DFT results

Ca3NbN3 [Cmcm] by DFT-r2SCAN → G_Hill 48.37 GPa, E_VRH 122.3 GPa, Poisson's ratio (Voigt–Reuss–Hill average) 0.265, longitudinal acoustic velocity (polycrystalline average) 6.543 km s⁻¹, transverse acoustic velocity v_T in polycrystalline form 3.702 km s⁻¹
CrRh2Ge [I4/mmm] by MACE-MPA-0 (machine-learned potential) → G_Hill 78.28 GPa, E_VRH 208.6 GPa, ω_max(Γ) of the simulation cell 264.0 1/cm, Poisson's ratio (Voigt–Reuss–Hill average) 0.332, longitudinal acoustic velocity (polycrystalline average) 5.604 km s⁻¹, transverse acoustic velocity v_T in polycrystalline form 2.809 km s⁻¹
intermetallic Mn2AlGa [P4/mmm, tetragonal] by SevenNet-l3i5 (machine-learned potential) → G_Hill 54.91 GPa, E_VRH 143.3 GPa, second-order elastic constant C11 190.7 GPa, second-order elastic constant C12 100.6 GPa, second-order elastic constant C13 97.41 GPa, second-order elastic constant C33 141.9 GPa
intermetallic AgCo2Cu2Al5 [C2/m, monoclinic] by MACE-MPA-0 (machine-learned potential) → G_Hill 64.68 GPa, E_VRH 165.4 GPa, Poisson's ratio (Voigt–Reuss–Hill average) 0.279, longitudinal acoustic velocity (polycrystalline average) 6.067 km s⁻¹, transverse acoustic velocity v_T in polycrystalline form 3.360 km s⁻¹, θ_D^el 460.9 K
Ca2CoWO6 (calcium cobalt tungsten oxide) [Fm-3m, cubic] by PET-OMat-S (machine-learned potential) → G_Hill 64.46 GPa, E_VRH 168.9 GPa, second-order elastic constant C11 246.7 GPa, second-order elastic constant C12 99.49 GPa, second-order elastic constant C44 58.99 GPa, Poisson's ratio (Voigt–Reuss–Hill average) 0.310
LaYMn2Al6 [Fm-3m] by MACE-MPA-0 (machine-learned potential) → G_Hill 54.54 GPa, E_VRH 136.3 GPa, second-order elastic constant C11 222.8 GPa, second-order elastic constant C12 24.60 GPa, second-order elastic constant C44 35.73 GPa, Poisson's ratio (Voigt–Reuss–Hill average) 0.249
intermetallic V3Mn4Ga [Pmmm, orthorhombic] by MACE-MPA-0 (machine-learned potential) → G_Hill 109.3 GPa, E_VRH 279.6 GPa, Poisson's ratio (Voigt–Reuss–Hill average) 0.279, longitudinal acoustic velocity (polycrystalline average) 6.881 km s⁻¹, transverse acoustic velocity v_T in polycrystalline form 3.812 km s⁻¹, θ_D^el 549.1 K
cubic perovskite BaBiO3 by MACE-MPA-0 (machine-learned potential) → G_Hill 59.47 GPa, E_VRH 151.7 GPa, second-order elastic constant C11 225.8 GPa, second-order elastic constant C12 55.95 GPa, second-order elastic constant C44 46.71 GPa, Poisson's ratio (Voigt–Reuss–Hill average) 0.275
GdLaO3 (gadolinium lanthanum oxide) [P63/mmc, hexagonal] by MACE-MPA-0 (machine-learned potential) → G_Hill 38.03 GPa, E_VRH 102.6 GPa, second-order elastic constant C11 190.2 GPa, second-order elastic constant C12 133.5 GPa, second-order elastic constant C13 67.26 GPa, second-order elastic constant C33 143.8 GPa
Sr3TiSnO7 (strontium titanium tin oxide) [I4mm, tetragonal] by rigid-ion Morse (force field) → G_Hill 67.75 GPa, E_VRH 172.9 GPa, second-order elastic constant C11 225.6 GPa, second-order elastic constant C12 76.02 GPa, second-order elastic constant C13 83.27 GPa, second-order elastic constant C33 220.9 GPa
Cl6GeSr [Fm-3m, cubic] by DFT-r2SCAN → G_Hill 8.95 GPa, E_VRH 24.04 GPa, second-order elastic constant C11 65.36 GPa, second-order elastic constant C12 5.55 GPa, second-order elastic constant C44 2.74 GPa
CoNi2Ag3Al6 [Pm] by MACE-MPA-0 (machine-learned potential) → G_Hill 38.61 GPa, E_VRH 104.8 GPa, Poisson's ratio (Voigt–Reuss–Hill average) 0.358, longitudinal acoustic velocity (polycrystalline average) 5.190 km s⁻¹, transverse acoustic velocity v_T in polycrystalline form 2.442 km s⁻¹, θ_D^el 338.4 K